Simulation summary

formula & space group & theory & formation enthalpy [eV/atom] \\
\hline
LiLa(CN$_2$)$_2$ & No. 11 & DFT (r2SCAN) & -0.88 \\